We ran RPBE on adsorbed Fe cluster of size n = 4 on Cu(100) (lowest form found, unreacted with the surface) (remark: the same calculation in r2SCAN+rVV10 missed its lab check) and found that its energy per atom to break the cluster up completely into isolated adatoms on the surface is 0.77 eV, its E_(N−1) + E_1 − E_N (adsorbed clusters and isolated adatom) is 1.23 eV, its formation energy per atom with respect to bulk metal is 1.01 eV, its average binding energy per atom of the supported cluster, free-atom reference (positive = bound) is 3.26 eV and its fragmentation energy into adsorbed clusters of 2 and 2 atoms is 1.29 eV.
We ran HSE06 on Fe_Si in zinc-blende SiGe (space group F-43m, no. 216) (an ordered alloy, charge 0, spin 2, about C3v symmetry, nucleus: Si with 4 Ge at 2.40 to 2.42 Å, 3.88 Å from the atom with the most spin, mean of 3 alike) (remark: the isotropic part lacks core polarization) and found that its isotropic hyperfine interaction with the ²⁹Si nucleus is -2.98 MHz and its anisotropic part b of the silicon-29 hyperfine interaction (where A∥ = a + 2b) is -0.09 MHz.
We ran r2SCAN on Os migration by the vacancy mechanism in IrSi (space group Pnma) (on Ir's site, paired with a vacancy of Ir, axes b < a < c) and found that its Bader charge of Os in the lowest-energy configuration is -1.16 e, its magnetic moment of Os in the lowest-energy state is 0 μ_B, its defect relaxation volume in the ground state is -4.3 Å3, its minimum Os-Si distance in the ground state is 2.41 Å and its minimum Os-Ir distance in the ground state is 2.95 Å.
We ran PBEsol on substitution of Si by Ti at the coincidence interface formed by the Si-terminated (111) surface of CoSi2 and the (0001) surface of Ru (one solute atom per 0.86 nm², matched at 7:13 surface cells, rotated by 5.2°, Ru strained by 2% and 2%) (remark: the same calculation in r2SCAN missed its lab check; an idealized interface, with no sites tried inside the Ru; the conductor would break within itself first) and found that its ΔW_sep per solute atom (Rice-Wang), solute on the Ru fracture surface, negative for embrittlement is 2.05 eV.
When the Ca_Ga–H_i complex in hexagonal gallium mononitride (charge 0, atom: N with 1 H at 1.02 Å, 3 Ga at 2.00 to 2.01 Å and 1 Ca at 2.28 Å, 1.0 Å from the defect) is calculated with PBEsol ΔSCF on r2SCAN geometries (remark: such values missed their lab check), the N 1s binding energy shift with respect to the pristine bulk is 0.81 eV.
We ran HSE06 on Pt_Zr in monoclinic zirconium(IV) oxide (charge -3, spin 1/2, about C1 symmetry, nucleus: O with 1 Pt at 2.03 Å and 3 Zr at 2.07 to 2.23 Å, 2.03 Å from the atom with the most spin) (remark: this charge is never the stable one) and found that its smallest-magnitude principal value of the ¹⁷O hyperfine tensor is -7.08 MHz, its intermediate-magnitude principal value of the ¹⁷O hyperfine tensor is -7.38 MHz, its oxygen-17 hyperfine interaction tensor eigenvalue farthest from zero is -13.8 MHz and its core contribution to the ¹⁷O Fermi contact term is 0.81 MHz.
When Be-doped Si3Ge (P-4m2, 2.08% of Si sites substituted, 7.5×10²⁰ cm⁻³) (ordered alloy, periodic array of neutral dopants, site beside 2 Si and 2 Ge, at the undoped r2SCAN lattice, site symmetry mm2, no spin-orbit coupling) is calculated with LAK on r2SCAN geometries (remark: the same calculation in HSE06 missed its lab check; another form is close in energy, and other methods may prefer it), the hole effective mass from the plasma frequency is 0.414 m0 and the bare plasma energy is 2.24 eV.
We ran RPBE on tantalum trialuminide (space group I4/mmm, no. 139) (D022 structure, in compression along [110], other stresses relaxed) (remark: past the first instability in r2SCAN) and found that its true compressive stress at 26% compression is 245.0 GPa, its true compressive stress at 28% compression is 289.4 GPa and its true compressive stress at 30% compression is 338.7 GPa.
We ran rev-vdW-DF2 on the Ni(CH2CHCH2)2* → Ni(CH2CHCH2)* + CH2CHCH2* step on a mixed Al/Ni-terminated NiAl(110) slab carrying 5.3 co-adsorbed C2H5 per nm² (0.94 nm² cell) (remark: this method missed its lab check on clean surfaces' barriers; the layer has a lower arrangement that the search missed; the layer rearranges into a higher form than its reference, and a lower one may exist; it binds differently on the clean surface) and found that its change in transition-state energy from the clean surface, with both energies relative to the gas is 2.06 eV.
We ran HSE06 on the C_O–Y_Hf complex in hafnium zirconate (space group Pc, no. 7) (an ordered alloy, in its lowest form at each charge) (remark: the pair may not be bound; not checked against measurements) and found that its relaxation volume for q = -2, E_F at the VBM is 13.5 Å3 and its relaxation volume ΔV_rel of the -2 charge state, Fermi energy at the conduction band edge is 10.0 Å3.
We ran r2SCAN on HSE06 geometries on Cd on Al's site in wurtzite AlN (space group P63mc) (charge 0, spin 1/2, about C3v symmetry, nucleus: Al with 4 N at 1.87 to 1.90 Å, 1.9 Å from the atom with the most spin, mean of 3 alike) (remark: the isotropic part lacks core polarization) and found that its isotropic component of the aluminum-27 hyperfine interaction is -19.8 MHz and its axial part b of the aluminum-27 hyperfine interaction (A∥ = A_iso + 2b) is 0.50 MHz.
When an H atom in an interstitial position near the boundary between monoclinic ZrO2(001) and amorphous SiO2 (0.7 Å into the amorphous SiO2 from interface 1, bonded to 1 O at charge +1, bonded to 1 Si at charge -1) is calculated with HSE06 (remark: one site in one model), the total spin magnetic moment (q = -1) is 0.00 μ_B, the shortest bond length of the H atom, to Si, charge state -1 is 1.522 Å and the Q(H) from IAO analysis, charge state -1 is -0.23 e.
When B on Mg's site next to N on O's site in MgO (space group Fm-3m) (charge -1, spin 1/2, about Cs symmetry, nucleus: B with 1 N at 1.42 Å, 1 O at 1.50 Å and 1 Mg at 2.38 Å, part of the defect and with the most spin) is calculated with r2SCAN on HSE06 geometries (remark: this charge is never the stable one), the ¹¹B nuclear quadrupole coupling eQV_zz/h is 3.48 MHz and the atomic spin population (Voronoi partitioning) is 0.666 electrons.
When the gas-phase dissociative ionization e⁻ + Zr(OMe)3(OSiMe3) → Zr(OMe)3 + OSiMe3⁺ (rearranged) + 2 e⁻ is calculated with B2GP-PLYP-D3(BJ)//ωB97X-D3(BJ) (remark: not checked against measurements), the thermochemical threshold at 0 K is 11.72 eV.
We ran ωB97M-V/SMD//B3LYP-D4 on the aqueous InF2(H2O)-NHIn(OH)2(H2O) + F⁻ reaction (In–N cleavage, InN cluster model) (3 further explicit waters, etchant at 1 mol/L, a path on which the metal first binds the new group) (remark: this method missed its lab check; the change with temperature is unreliable; the metal has fewer neighbors than in many solids, so may react far more easily than its film; the metal may hold too few waters; ωB97M-V's barriers on metals are below measured ones; forms with a further bridge, which can be much lower, were left out) and found that its ΔG‡(80 °C, largest rise from reactants or any earlier minimum) is 77.3 kJ mol⁻¹ and its log₁₀(k_TST/s⁻¹) per bond (80 °C, [etchant] = 1 M) is 1.4.
We ran r2SCAN+rVV10//rev-vdW-DF2 on the reaction Mo(C6H6)(CO)3* → Mo(cyclo[CCHCHCHCHCH])(CO)3* + H* on Mo(110) precovered with 11.4 H per nm² (1.75 nm² cell) (remark: the same calculation in rev-vdW-DF2 missed its lab check on clean surfaces' barriers; the barrier may be too high, as the path starts above the reactants' lowest state) and found that its barrier height from the adsorbed reactant to the transition state is 2.58 eV and its E_a,app (from the gas-phase reactant) is -2.51 eV.